Task: estimate the transition-state theory on optB88-vdW//r2SCAN+rVV10 result for the reaction HfCl4 → HfCl4* (between the inhibitors) at a full inhibitor layer of (dimethylamino)trimethylsilane (bound by SiMe3(NMe2) + H* → SiC3H9* + C2H7N; 3.4 per nm²), less one molecule per cell, on a-InGaZnO$_4$ with a surface OH coverage of 6.9 per nm² (at a gas pressure of 10 Pa, in a 1.16 nm² simulation cell) (remark: not checked against measurements; from a constrained structure, not a true saddle; one patch of a glass that a learned potential made; the slab has a lower form; the top may be a constrained point on the way into the layer; with estimated vibrations).
Answer: log10 of the net rate per site in s⁻¹ at 150 °C, ignoring competing reactions 1.8, log10 of the net rate per site in s⁻¹ at 250 °C, ignoring competing reactions 1.3 and log10 of the net rate per site in s⁻¹ at 350 °C, ignoring competing reactions 1.0

Q: What does r2SCAN+rVV10 give for Mo(CO)6 adsorbed on a full inhibitor layer of 1,3-dimethylimidazol-2-ylidene (bound by IMe → C5H7N2* + ½ H2; 2.6 per nm²), less one molecule per cell, on Mo (110), bare (lateral cell area: 1.54 nm²) (remark: not checked against measurements)?
A: The molecular adsorption energy (negative if bound) is -0.62 eV.

Q: What does harmonic transition-state theory on optB88-vdW//rev-vdW-DF2 give for the decomposition of adsorbed Ni(CH$_3$NC(CH$_2$)NCH$_3$) to an adsorbed Ni atom and adsorbed CH$_3$NC(CH$_2$)NCH$_3$ on the Si-terminated (111) surface of NiSi$_2$ (remark: the same calculation in rev-vdW-DF2 missed its lab check on barriers)?
A: The lg(k$_{fwd}$/s⁻¹) at 200 °C is 3.9, the lg(k$_{fwd}$/s⁻¹) at 300 °C is 5.4, the lg(k$_{fwd}$/s⁻¹) at 400 °C is 6.5 and the log10(k$_{rev}$/s⁻¹) at 300 °C, per site at unit coverages is 2.9.

Task: estimate the LC-ωPBE-D3(BJ)/SMD//B3LYP-D4 result for the silicon nitride wet-etch step in which aqueous HF with HCl breaks the Si-N bond of the model cluster Si(NH$_2$)$_3$-N(SiH$_3$)$_2$ (3 additional explicit water molecules, 1 M preassociated etchant, associative pathway) (remark: this method missed its lab check).
Answer: free energy of the pre-reaction complex with respect to the isolated reactants at 25 °C -33.5 kJ mol⁻¹, ΔG$_{TS1}$ relative to the sum of the isolated reactants (Si–O bond making, T = 25 °C) -19.8 kJ mol⁻¹, ΔG of the first intermediate (adduct) vs. separated reactants at 25 °C -39.7 kJ mol⁻¹, G$_{rel}$ of the 2nd TS (2 H transfers, T = 25 °C, zero at isolated reactants) -40.3 kJ mol⁻¹, Gibbs free energy of the second intermediate (adduct) relative to the separated reactants at 25 °C -93.7 kJ mol⁻¹ and G$_{rel}$ of the 3rd intermediate (adduct, T = 25 °C, zero at isolated reactants) -81.2 kJ mol⁻¹

Q: What does HSE06 on r2SCAN geometries give for carbon interstitial at the 30° Shockley partial in Si (elemental silicon) [Fd-3m, no. 227] (Burgers vector 1/6⟨112⟩, line along ⟨110⟩, glide plane (111), core structure: glide set, with its core atoms paired along the line, one defect per 15.4 Å of line) (remark: the same calculation in r2SCAN missed its lab check)?
A: The dislocation binding energy of the defect with charge 0, positive if attractive is 1.58 eV.

Task: estimate the r2SCAN with spin–orbit coupling result for tetragonal zirconium(II) hydride (after r2SCAN structural relaxation).
Answer: G/A (ballistic) across (001) 0.390 ×10¹⁵ S/m², G/A (ballistic) across (100) 0.377 ×10¹⁵ S/m², G/A (ballistic) across (110) 0.360 ×10¹⁵ S/m², G/A (ballistic) across (101) 0.382 ×10¹⁵ S/m² and G/A (ballistic) across (111) 0.376 ×10¹⁵ S/m²

Q: What does DFT-PBEsol give for the tetragonal polymorph of ZrO$_2$ (P42/nmc) with 6.25% of its cations replaced by Y, one cation plane normal to the polar phase's b axis being filled before the adjacent one is started, and 1.56% of its O sites left vacant to balance the charge (relaxed lattice, Zr$_{30}$Y$_2$O$_{63}$ simulation cell) (remark: the same calculation in r2SCAN+rVV10 missed its lab check)?
A: The total energy difference with respect to the polar Pca2_1 polymorph is 3.3 meV per formula unit.

Q: What does r2SCAN-D4/SMD//B3LYP-D4 with 12 explicit outer waters give for the aqueous half-reaction [MoO3Cl]⁻ + H2O + e⁻ ⇌ [MoO2Cl(OH)2]²⁻ (remark: the method's mean absolute error on like measurements is 0.30 V)?
A: The standard reduction potential vs. SHE is -0.59 V.

Q: What does scalar-relativistic CCSD(T) give for a free pair of neutral silicon and vanadium atoms (lowest electronic state obtained, classical binary collision, repulsive part of the potential only, energy in the centre-of-mass frame) (remark: not checked against measurements)?
A: The momentum transfer cross-section σ$_{mt}$ at a collision energy of 100 eV is 3.09 Å², the momentum transfer cross-section σ$_{mt}$ at a collision energy of 300 eV is 1.82 Å², the momentum transfer cross-section σ$_{mt}$ at a collision energy of 1000 eV is 0.817 Å² and the momentum transfer cross-section σ$_{mt}$ at a collision energy of 3000 eV is 0.365 Å².

Q: What does DFT-r2SCAN give for an O atom (bonded to 3 Ga; 2.85 Å from the defect) at an O vacancy holding one H (charge +1; as H on metal; the missing O was bonded to 3 Ga; nearest metals Ga at 1.9 Å, Ga at 2.1 Å, Ga at 2.3 Å, In at 3.0 Å and Ga at 3.4 Å) in amorphous oxide of In and Ga in the atomic ratio 1:5 (remark: such values missed their lab check; a learned potential made the glass)?
A: The electric quadrupole coupling constant C_Q of the O-17 nucleus is 4.77 MHz and the asymmetry η$_Q$ of the quadrupole coupling tensor is 0.55.

Q: What does DFT-HSE06 give for PSc$_3$ [Pnma, no. 62] (after r2SCAN structural relaxation, unit cell with c < a < b)?
A: The G/A (ballistic) across (001) is 0.0722 ×10¹⁵ S/m², the G/A (ballistic) across (100) is 0.0746 ×10¹⁵ S/m², the G/A (ballistic) across (010) is 0.130 ×10¹⁵ S/m², the G/A (ballistic) across (110) is 0.102 ×10¹⁵ S/m², the G/A (ballistic) across (101) is 0.0772 ×10¹⁵ S/m² and the G/A (ballistic) across (011) is 0.0998 ×10¹⁵ S/m².

Task: estimate the rev-vdW-DF2 result for CH$_3$CHCHC on the (211) surface of iridium.
Answer: minimum adsorbate–surface C–Ir distance 2.03 Å, length of the longest C-C bond within the adsorbed species 1.51 Å and C–H bond distance in the adsorbate 1.10 Å

Q: What does r2SCAN on r2SCAN+rVV10 geometries give for a C atom (bonded to H, N and C; one of 2 alike) of intact adsorbed pyridine on clean Ge(100)-p(2×2) with buckled dimers (adsorbate coverage of 0.78 per nm²)?
A: The ground-state Bader charge of C is 0.40 e.

Q: What does harmonic transition-state theory on RPBE//rev-vdW-DF2 give for the reaction Ru(acac)3* → Ru(acac)2* + acac* on Al-terminated RuAl(100) (acac: acetylacetonate) (remark: the path may rise further; only an estimate, as no saddle converged)?
A: The lg(k$_{fwd}$/s⁻¹) at 200 °C is 5.4, the lg(k$_{fwd}$/s⁻¹) at 300 °C is 6.8, the lg(k$_{fwd}$/s⁻¹) at 400 °C is 7.7, the log10(k$_{rev}$/s⁻¹) at 300 °C, per site at unit coverages is -27.7 and the log10 γ at 300 °C, γ = reaction probability per gas-surface collision is -7.6.

Task: estimate the DFT-r2SCAN result for a free-standing (111) slab, 1.43 nm thick, of Au (gold) [Fm-3m, no. 225] (6 ML, T = 300 K, I ∥ [1-21]) (remark: not checked against measurements).
Answer: width-normalised Sharvin conductance G$_{Sh}$/W 15.6 G₀/nm, conductance per unit cross-section in the ballistic limit 0.846 ×10¹⁵ S/m², (G$_{bal}$/A)/(G$_{bal}$/A)_bulk 0.978 and conductivity relative to bulk at the same constant relaxation time 0.983

Task: estimate the r2SCAN molecular dynamics result for one impact of a neutral 6.8 eV Xe atom on bare Pt(111) (incident at 45° from the normal, on a line that passes 1.30 Å from Pt at the top and 0.93 Å from Pt at the top, slab at 0 K) (remark: one trajectory, not a mean).
Answer: E$_{kin}$ of the remaining atoms at the final time step (428 fs) 1.02 eV, ΔPE at the last time step (428 fs) 1.27 eV and energy dissipated by the damping representing the surrounding solid by the end of the 428 fs run 0.91 eV